Computed values

According to DFT-PBEsol, WMoSi4 (Cmme) has an E_form of -0.53 eV per atom.
According to DFT (LDA), the (11-20) Cd2SeTe surface (P3m1) (4.4 Å film) has an avg. NN distance r_NN of 2.583 Å, a film thickness t from the outermost nuclear positions of 2.961 Å and a shortest interatomic distance of 2.534 Å.
At the HSE06@PBE level, the (100) GaAl2As3 surface (I-4m2) (8.0 Å film) shows a calculated VBM–CBM gap of 1.75 eV.
At the PET-OMat-S (machine-learned potential) level, the (010) PdNiGe2 surface (Pmn2_1) (11.2 Å film) shows a surface energy per unit area of 1.27 J/m2.